Computed values

## HfSiV in P4/nmm
r²SCAN results
ρel-ph (T = 300 K, lowest-resistivity direction): 12.32 μΩ·cm

## Mg8Ru in I4/mmm
r²SCAN results
ρel-ph (T = 300 K, lowest-resistivity direction): 11.21 μΩ·cm

## B3Ru7 in P63mc
r²SCAN results
ρel-ph (T = 300 K, lowest-resistivity direction): 107.11 μΩ·cm

## Y2ZrN3 in P-3m1
r²SCAN results
ρel-ph (T = 300 K, lowest-resistivity direction): 17.89 μΩ·cm

## P5Y6 in C2/m
r²SCAN results
ρel-ph (T = 300 K, lowest-resistivity direction): 21.12 μΩ·cm

## CaIn4Pd in Cmcm
r²SCAN results
ρel-ph (T = 300 K, lowest-resistivity direction): 11.97 μΩ·cm

## Y2Ni3In5 in Cmc21
r²SCAN results
ρel-ph (T = 300 K, lowest-resistivity direction): 20.31 μΩ·cm

## GeLa4S3 in I4/mmm
r²SCAN results
ρel-ph (T = 300 K, lowest-resistivity direction): 23.43 μΩ·cm

## Ag3In2K in Cmcm
r²SCAN results
ρel-ph (T = 300 K, lowest-resistivity direction): 18.84 μΩ·cm

## GeNi6Si in P4/mmm
r²SCAN results
ρel-ph (T = 300 K, lowest-resistivity direction): 37.30 μΩ·cm

## Lu6STe2 in P21/c
GGA-PBEsol results
ρel-ph (T = 300 K, lowest-resistivity direction): 175.53 μΩ·cm
resistivity anisotropy ρ_max/ρ_min: 1.31
phonon contribution to the electrical resistivity at 77 K (Ziman formula): 45.14 μΩ·cm
relative temperature coefficient of the electron-phonon resistivity, d(ln ρ)/dT, at 300 K: 0.343 % per K
Drude relaxation time at 300 K: 8.7 fs
ħω_p (PBEsol): 1.65 eV

## HgMg3Pt2 in P4/mmm
r²SCAN results
ρel-ph (T = 300 K, lowest-resistivity direction): 5.22 μΩ·cm

## RhSnY in P-62m
GGA-PBEsol results
ρel-ph (T = 300 K, lowest-resistivity direction): 39.87 μΩ·cm
resistivity anisotropy ρ_max/ρ_min: 1.91
phonon contribution to the electrical resistivity at 77 K (Ziman formula): 12.58 μΩ·cm
relative temperature coefficient of the electron-phonon resistivity, d(ln ρ)/dT, at 300 K: 0.343 % per K
Drude relaxation time at 300 K: 7.6 fs
ħω_p (PBEsol): 3.33 eV

## MnNi8Sc3 in R3m
GGA-PBEsol results
ρel-ph (T = 300 K, lowest-resistivity direction): 30.97 μΩ·cm

## B4CuLa2Ni4 in C2/m
r²SCAN results
ρel-ph (T = 300 K, lowest-resistivity direction): 75.14 μΩ·cm

## Ga2Mg in Pbam
r²SCAN results
ρel-ph (T = 300 K, lowest-resistivity direction): 14.74 μΩ·cm

## InLiMg in P63/mmc
r²SCAN results
ρel-ph (T = 300 K, lowest-resistivity direction): 13.68 μΩ·cm

## AlC2SiV4 in P-6m2
r²SCAN results
ρel-ph (T = 300 K, lowest-resistivity direction): 13.62 μΩ·cm

## AlCuNb in Amm2
r²SCAN results
ρel-ph (T = 300 K, lowest-resistivity direction): 38.74 μΩ·cm

## C2GeNb4 in Cmcm
r²SCAN results
ρel-ph (T = 300 K, lowest-resistivity direction): 38.41 μΩ·cm

## N5Sc4Ti in C2/m
GGA-PBEsol results
ρel-ph (T = 300 K, lowest-resistivity direction): 14.68 μΩ·cm
resistivity anisotropy ρ_max/ρ_min: 1.31
phonon contribution to the electrical resistivity at 77 K (Ziman formula): 0.63 μΩ·cm
relative temperature coefficient of the electron-phonon resistivity, d(ln ρ)/dT, at 300 K: 0.515 % per K
Drude relaxation time at 300 K: 18.5 fs
ħω_p (PBEsol): 4.05 eV

## TiB in Pnma
r²SCAN results
ρel-ph (T = 300 K, lowest-resistivity direction): 9.67 μΩ·cm

## RhPdSn in Pnma
r²SCAN results
ρel-ph (T = 300 K, lowest-resistivity direction): 22.37 μΩ·cm

## NbPRh in Pnma
GGA-PBEsol results
ρel-ph (T = 300 K, lowest-resistivity direction): 123.10 μΩ·cm
resistivity anisotropy ρ_max/ρ_min: 1.29
phonon contribution to the electrical resistivity at 77 K (Ziman formula): 26.28 μΩ·cm
relative temperature coefficient of the electron-phonon resistivity, d(ln ρ)/dT, at 300 K: 0.357 % per K
Drude relaxation time at 300 K: 3.9 fs
ħω_p (PBEsol): 2.95 eV

## MnIr2 in Immm
GGA-PBEsol results
ρel-ph (T = 300 K, lowest-resistivity direction): 13.22 μΩ·cm
magnitude of the mean spin polarization P of the phonon-limited conductivity: 0.00 %
max. current spin polarization P_max over all directions (e–ph scattering only): 0.00 %

## Y3GeS2 in P-3m1
r²SCAN results
ρel-ph (T = 300 K, lowest-resistivity direction): 36.81 μΩ·cm

## Sc3Rh2Ga9 in Immm
GGA-PBEsol results
ρel-ph (T = 300 K, lowest-resistivity direction): 31.29 μΩ·cm
resistivity anisotropy ρ_max/ρ_min: 1.89
phonon contribution to the electrical resistivity at 77 K (Ziman formula): 6.68 μΩ·cm
relative temperature coefficient of the electron-phonon resistivity, d(ln ρ)/dT, at 300 K: 0.361 % per K
Drude relaxation time at 300 K: 12.7 fs
ħω_p (PBEsol): 3.00 eV

## Li3Pd4 in I4/mmm, spin-orbit: if heavy
r²SCAN results
ρel-ph (T = 300 K, lowest-resistivity direction): 4.22 μΩ·cm
resistivity anisotropy ρ_max/ρ_min: 2.60
electrical resistivity due to phonon scattering at 77 K in the Ziman approximation, using r2SCAN with any correction for spin-orbit interaction: 0.99 μΩ·cm
relative increase in electron-phonon resistivity with temperature at 300 K in r²SCAN (spin-orbit correction included, if any): 0.360 % per K
Drude momentum relaxation time of electrons at 300 K in r2SCAN, with any spin-orbit coupling correction included: 27.4 fs
plasma energy ħω_p calculated with r2SCAN, including any SOC shift: 5.81 eV

## Al3CZr3 in Fd-3m
GGA-PBEsol results
ρel-ph (T = 300 K, lowest-resistivity direction): 144.84 μΩ·cm
resistivity anisotropy ρ_max/ρ_min: 1.00
phonon contribution to the electrical resistivity at 77 K (Ziman formula): 18.80 μΩ·cm
relative temperature coefficient of the electron-phonon resistivity, d(ln ρ)/dT, at 300 K: 0.385 % per K
Drude relaxation time at 300 K: 7.3 fs
ħω_p (PBEsol): 2.15 eV

## B6Nb3Ti2 in Cmmm
GGA-PBEsol results
ρel-ph (T = 300 K, lowest-resistivity direction): 7.74 μΩ·cm
resistivity anisotropy ρ_max/ρ_min: 2.17
phonon contribution to the electrical resistivity at 77 K (Ziman formula): 0.57 μΩ·cm
relative temperature coefficient of the electron-phonon resistivity, d(ln ρ)/dT, at 300 K: 0.489 % per K
Drude relaxation time at 300 K: 34.6 fs
ħω_p (PBEsol): 3.54 eV

## B2MoTi in Amm2
GGA-PBEsol results
ρel-ph (T = 300 K, lowest-resistivity direction): 11.29 μΩ·cm
resistivity anisotropy ρ_max/ρ_min: 1.56
phonon contribution to the electrical resistivity at 77 K (Ziman formula): 0.71 μΩ·cm
relative temperature coefficient of the electron-phonon resistivity, d(ln ρ)/dT, at 300 K: 0.474 % per K
Drude relaxation time at 300 K: 35.1 fs
ħω_p (PBEsol): 3.28 eV

## C4Nb4Zr in I4/m
r²SCAN results
ρel-ph (T = 300 K, lowest-resistivity direction): 25.35 μΩ·cm